Computed values

[PBEsol on r²SCAN geometries] excess Zn atom in non-crystalline AlN, mean over cells' lowest sites (remark: not checked against measurements; a learned potential made the glass): (2+/0) level relative to the valence band maximum = 1.13 eV
[HSE06 on r²SCAN geometries] interstitially incorporated Ru in H-containing amorphous SiBCN (8% H), mean over cells' lowest sites (remark: not checked against measurements; the glass is a bond-switching model; the guest binds to a flaw of the glass in some cells; charge or spin leaves the guest in some cells; this method may prefer other sites; inside a band): (4+/3+) level relative to the valence band maximum = -0.69 eV
[r2SCAN] an extra Al atom in silicon-rich hydrogenated amorphous silicon nitride (SiN:H) with 13% H, mean over cells' lowest sites (remark: not checked against measurements; the glass is a bond-switching model; a charge between them is left out, as it didn't stay on the guest; inside a band): (3+/+) level relative to the valence band maximum = -0.36 eV
[HSE06] Se on Zr's site in free-standing monolayer 1T-ZrSe2 (remark: the carrier is lower when delocalised; one charge is never the lowest in HSE06 (negative U); such values missed their lab check): (0/−) level relative to the valence band maximum = 1.44 eV, (0/−) level's depth below the conduction band minimum = -0.24 eV, absolute (0/-1) transition level (vacuum level = 0) = -4.74 eV, (−/2−) level relative to the valence band maximum = 1.13 eV, (−/2−) level's depth below the conduction band minimum = 0.08 eV, absolute (-1/-2) transition level (vacuum level = 0) = -5.05 eV
[DD-RSH-CAM] arsenic triselenide in #12, Sb_Se center, on the 4i site with 3 As neighbours at a mean 2.58 Å (remark: may be too deep; this method missed its lab check): (+/−) level relative to the valence band maximum = 0.35 eV, (+/−) level's depth below the conduction band minimum = 0.59 eV
[r²SCAN+rVV10 + spin-orbit coupling] Mo adatom on freestanding 1L-MoS2 (2H, biaxial strain ε = +2%) (remark: the same atoms are lower as another defect; such values missed their lab check): (+/0) level relative to the valence band maximum = 0.81 eV, (+/0) level's depth below the conduction band minimum = 0.48 eV, absolute (+1/0) transition level (vacuum level = 0) = -5.20 eV, (0/−) level relative to the valence band maximum = 1.31 eV, (0/−) level's depth below the conduction band minimum = -0.02 eV, absolute (0/-1) transition level (vacuum level = 0) = -4.70 eV
[DD-RSH-CAM] sinoite (disilicon dinitride oxide), Au_i center (remark: a lower state may be missing; spin-orbit coupling matters here, and is left out; the carriers may be the host's own; less sure for a partly filled d or f shell; the host's gap may be too wide; this method missed its lab check): (+/0) level relative to the valence band maximum = 4.81 eV, (+/0) level's depth below the conduction band minimum = 3.30 eV, (0/−) level relative to the valence band maximum = 5.42 eV, (0/−) level's depth below the conduction band minimum = 2.69 eV
[DD-RSH-CAM] rutile tin dioxide, S_O center (remark: an unsure finite-size correction; the host's gap may be too wide): (6+/4+) level relative to the valence band maximum = 2.10 eV, (6+/4+) level's depth below the conduction band minimum = 2.05 eV